Simulation summary

the magnesium scandium tungsten telluride MgSc2WTe6 (P1, no. 1) was studied in r2SCAN+rVV10, where its mass density equals 6.15 g cm⁻³, its E_coh equals 4.29 eV per atom and its N(EF) equals 0.14 per eV per atom.

CuSn3As5 (P21/m) was studied in r2SCAN+rVV10, where its mass density equals 5.46 g cm⁻³, its formation energy with respect to competing phases equals 51 meV atom⁻¹, its E_coh equals 3.35 eV per atom and its N(EF) equals 0.10 per eV per atom.

the lithium cadmium vanadium sulfide Li3Cd4VS8 (P-4, no. 81) was studied in r2SCAN, where its mass density equals 3.52 g cm⁻³, its formation energy with respect to competing phases equals 48 meV atom⁻¹ and its E_coh equals 3.31 eV per atom.

the iridium tungsten selenide Ir8W7Se36 (P3, no. 143) (nonmagnetic calculation) was studied in r2SCAN+rVV10, where its mass density equals 8.75 g cm⁻³ and its E_coh equals 4.69 eV per atom.

Within r2SCAN+U, the zinc titanium oxide Zn4TiO5 (P21/c, no. 14) is found to have a mass density of 5.38 g cm⁻³, a formation energy with respect to competing phases of 56 meV atom⁻¹ and a N(EF) of 0.02 per eV per atom.

Within r2SCAN, Hf2VN4 (P4/nmm) is found to have a mass density of 9.29 g cm⁻³, a formation energy with respect to competing phases of 143 meV atom⁻¹, an E_coh of 6.71 eV per atom and a N(EF) of 0.25 per eV per atom.

MgAuScSiS4 (P-1, no. 2) was studied in r2SCAN+rVV10, where its mass density equals 4.32 g cm⁻³, its formation energy with respect to competing phases equals 111 meV atom⁻¹, its E_coh equals 4.61 eV per atom and its N(EF) equals 0.11 per eV per atom.

Within r2SCAN+U, the strontium copper oxide SrCu3O4 (Pm-3n, no. 223) is found to have a mass density of 6.20 g cm⁻³.

Within r2SCAN, the V-Cu compound VCu (Cmmm, no. 65) is found to have a mass density of 7.70 g cm⁻³, a formation energy with respect to competing phases of 17 meV atom⁻¹, an E_coh of 4.27 eV per atom and a N(EF) of 0.61 per eV per atom.

Within r2SCAN+rVV10, the silver titanium sulfide Ag5TiS4 (P2/c, no. 13) is found to have a mass density of 6.18 g cm⁻³, an E_coh of 3.75 eV per atom and a N(EF) of 0.17 per eV per atom.

the zinc scandium niobium nitride ZnScNb2N5 (R-3m, no. 166) was studied in r2SCAN, where its mass density equals 5.71 g cm⁻³, its formation energy with respect to competing phases equals 140 meV atom⁻¹, its E_coh equals 5.76 eV per atom and its N(EF) equals 0.05 per eV per atom.

Within r2SCAN, Hf3WN6 (R-3) is found to have a mass density of 10.89 g cm⁻³, a formation energy with respect to competing phases of 9 meV atom⁻¹ and an E_coh of 7.05 eV per atom.

Within PBEsol, Nb4Fe2Ge (Cmmm) is found to have a mass density of 8.89 g cm⁻³ and a N(EF) of 0.73 per eV per atom.

scandium(III) telluride (P21/m, no. 11) was studied in r2SCAN+rVV10, where its mass density equals 5.23 g cm⁻³ and its E_coh equals 4.60 eV per atom. Measurements on Sc2Te3 (hexagonal) find a density of 5.29 g/cm³ (298 K). Measurements on Sc2Te3 (phase not stated) find a cohesive energy of 4.38 eV per atom (heats of formation).

the chromium tantalum sulfide CrTa2S2 (I4/mmm, no. 139) was studied in r2SCAN, where its mass density equals 9.38 g cm⁻³, its formation energy with respect to competing phases equals 228 meV atom⁻¹, its E_coh equals 5.69 eV per atom and its N(EF) equals 0.49 per eV per atom.

Within r2SCAN, the yttrium copper oxide YCu3O6 (P21/c, no. 14) is found to have a mass density of 5.78 g cm⁻³, a formation energy with respect to competing phases of 11 meV atom⁻¹ and an E_coh of 4.77 eV per atom.

Within r2SCAN+U, K2Mn7Fe4O20(OH)2 (C2/m) is found to have a mass density of 4.57 g cm⁻³ and a formation energy with respect to competing phases of 30 meV atom⁻¹.

Mg3Mo (Cmcm) was studied in r2SCAN, where its mass density equals 3.62 g cm⁻³, its formation energy with respect to competing phases equals 374 meV atom⁻¹, its E_coh equals 2.32 eV per atom and its N(EF) equals 0.38 per eV per atom.

the yttrium tin hydride Y3SnH4 (P4/mmm, no. 123) was studied in r2SCAN, where its mass density equals 5.29 g cm⁻³, its E_coh equals 3.93 eV per atom and its N(EF) equals 0.263 per eV per atom.

the yttrium copper sulfide YCu5S4 (C2/c, no. 15) was studied in r2SCAN+rVV10, where its mass density equals 5.35 g cm⁻³, its formation energy with respect to competing phases equals 30 meV atom⁻¹ and its E_coh equals 4.49 eV per atom.

Within r2SCAN+rVV10, AgCu2SbO4 (Cc) (no spin) is found to have a mass density of 6.40 g cm⁻³, an E_coh of 4.06 eV per atom and a N(EF) of 0.022 per eV per atom.

Within r2SCAN+U, FeScTaO5 (P21) is found to have a mass density of 5.82 g cm⁻³ and a formation energy with respect to competing phases of 19 meV atom⁻¹.

BaSr5TiRu3SbO18 (R3, no. 146) was studied in r2SCAN, where its mass density equals 5.96 g cm⁻³, its formation energy with respect to competing phases equals 29 meV atom⁻¹ and its E_coh equals 5.40 eV per atom.

Within r2SCAN, Ba2CuCoN2 (P2/c) is found to have a mass density of 5.71 g cm⁻³, a formation energy with respect to competing phases of 5 meV atom⁻¹ and an E_coh of 4.23 eV per atom.